formula  space group  system  theory  remark  result
monoclinic Sc5ZrSb6(010)  C2/m, no. 12  6.1 Å thick layer  r2SCAN  -  electronic density of states near the Fermi level (within about 0.2 eV) 0.596 states/eV per atom
monoclinic GeSb2SeTe3  Pm, no. 6  -  r²SCAN+rVV10  -  lattice parameter a 7.222 Å; unit cell dimension b 4.189 Å; unit cell dimension c 14.06 Å
TiRhCuSn  F-43m  -  PET-OMat-S (machine-learned potential)  doubtful: the cell is unstable against strain in DFT  compression modulus 150 GPa
CaGe2O5  Pbam  Nb substituting for Ge (6-fold site), 1 in 8  HSE06  -  lattice parameter a 7.396 Å; unit cell dimension b 8.311 Å; unit cell dimension c 5.827 Å; ⟨d_NN⟩ (dopant site, 6-fold coordination) 2.022 Å; relative change in volume per atom 3.112 %
triclinic RbGaF3  P-1, no. 2  -  r²SCAN+D3(BJ)-ATM+SOC  -  ΔE_f -2.81 eV/atom
rhombohedral Y8Bi3SbTe4  R-3m, no. 166  bromine substitutional on tellurium (site 1 of 2), 1 in every 8 substituted  PBEsol  -  energy of substitution 0.62 eV
monoclinic Ge8S3Se3Te2  Cm, no. 8  lead substitutional on germanium (site 2 of 6), 1 in every 16 substituted  r²SCAN+rVV10  -  lattice parameter a 9.131 Å; unit cell dimension b 7.712 Å; unit cell dimension c 11.14 Å; ⟨d_NN⟩ (dopant site, 3-fold coordination) 2.939 Å; relative change in volume per atom 1.900 %
hexagonal Fe6Ge2P(10-10)  P-62m, no. 189  5.5 Å thick layer  r2SCAN  -  mean nearest-neighbor separation 2.348 Å; z_max − z_min of the slab's atomic positions 4.135 Å; shortest nearest-neighbor distance 2.203 Å
Sc2Te3  P-1  neutral Te vacancy (site 1 of 6), 40-atom cell  LDA  -  calculated largest energy gap near the Fermi level 0.289 eV; calculated electronic gap between occupied and empty levels 0.000 eV
hexagonal Sc3IrGa2Al3(10-10)  P-62m, no. 189  5.7 Å thick layer  r2SCAN  -  surface formation energy 1.76 J/m^2
rhombohedral Ta14AuS2  R-3, no. 148  -  r²SCAN+SOC  -  electronic density of states near the Fermi level (within about 0.4 eV) 0.630 states/eV per atom
MnPdS2  R-3m  (10-10) surface, 5.4 Å film  HISS  doubtful: this k-mesh is coarse for a metal  work function 5.63 eV
Ag2SnTe3  Cc  neutral Sn interstitial, 36-atom cell, from the pure elements  HSE06  doubtful: it includes the strain energy of another functional's geometry  E_f 1.16 eV
orthorhombic Fe5Co6Al(001)  Immm, no. 71  17.9 Å thick layer  HSE06  -  calculated band gap 0.00 eV
Cd3Zn2SSe4  Cm  neutral Zn-on-Cd antisite (next to 4 Se), 30-atom cell, from the pure elements  HSE06  doubtful: it includes the strain energy of another functional's geometry  E_f -0.32 eV
trigonal ordered HgS0.5Se0.5  P3m1, no. 156  neutral missing mercury atom (next to 1 S and 3 Se), cell size N_atoms = 36  optB88-vdW  -  calculated electronic gap between occupied and empty levels 0.000 eV
hexagonal Y2LuScO6  P-6m2, no. 187  -  PBEsol  -  m_h* (harmonic average over directions) 1.041 m0; Voigt–Reuss–Hill shear modulus 68.29 GPa; aggregate Young's modulus Y (VRH) 178.8 GPa; second-order elastic constant C11 260.1 GPa; second-order elastic constant C12 140.9 GPa
trigonal Ba3YFe2O9  P-3m1, no. 164  neutral interstitial barium, cell size N_atoms = 30  TASK  -  electronic density of states near the Fermi level (within about 0.4 eV) 0.060 states/eV per atom; spin polarization P close to the Fermi level 81.72 %; net spin magnetisation per cell 16 μB; largest local spin magnetic moment μ_spin 3.945 μB
YRh7  Fm-3m  -  HSE06  -  electronic density of states near the Fermi level (within about 0.4 eV) 0.624 states/eV per atom
Co2NiAl  I-4m2  (100) surface, 3.6 Å film  HSE06  doubtful: it includes the strain energy of another functional's geometry  surface formation energy 1.94 J/m^2
trigonal Ga5Al3Se4S4  P3m1, no. 156  tellurium substitutional on sulfur (site 1 of 4), 1 in every 12 substituted  rVV10  -  energy of substitution 1.34 eV
monoclinic CaLi4AsP  P2/m, no. 10  -  PBEsol  -  m_h* (harmonic average over directions) 0.357 m0; mixing enthalpy with respect to R-3m CaLi4P2 and R-3m CaLi4As2 2.453 meV/atom
monoclinic CsRb2I3Br6  C2/m, no. 12  -  PBEsol  -  mean atomic volume 37.3 Å³ per atom
SrLaAgIn  -  (110) slab, about 8 Å thick, with gallium in place of the outermost indium  r2SCAN  -  work function 2.98 eV
monoclinic FeW3B4  Pc, no. 7  -  r2SCAN  -  average distance between W and its 7 nearest neighbours 2.329 Å; average distance between Fe and its 7 nearest neighbours 2.310 Å
trigonal Zr2O(11-20)  P-3m1, no. 164  6.5 Å thick layer  HSE06  -  calculated band gap 0.00 eV
CoNi3Al3  Imm2  (100) surface, 4.0 Å film  HSE06  doubtful: the cells may be in different spin or electronic states, so their differences needn't come from the stated change  magnetic moment per atom 0.44 Bohr magnetons per atom
tetragonal strontium titanate  -  ruthenium substitutional on titanium, 1 in every 8 substituted  PBEsol  -  calculated electronic gap between occupied and empty levels 0.000 eV
FePd2O6  -  platinum substitutional on palladium in a sheet, 1 in every 8 substituted  PBEsol  -  electronic density of states near the Fermi level (within about 0.4 eV) 0.382 states/eV per atom; spin polarization P close to the Fermi level -97.74 %; net spin magnetisation per cell 8 μB; largest local spin magnetic moment μ_spin 1.646 μB
rhombohedral Ni2CuAl4(11-20)  R-3m, no. 166  4.1 Å thick layer  PBEsol  -  electronic density of states near the Fermi level (within about 0.2 eV) 0.558 states/eV per atom
trigonal HfTi2SnS8  P3m1, no. 156  neutral missing sulfur atom (site 6 of 8), cell size N_atoms = 36  rVV10  -  average outward movement of the atoms coordinating the defect site 0.362 Å; largest host-atom relaxation distance 0.387 Å
RuCo5Al6  Cmmm  (010) surface, 12.1 Å film  HSE06  -  calculated band gap 0.00 eV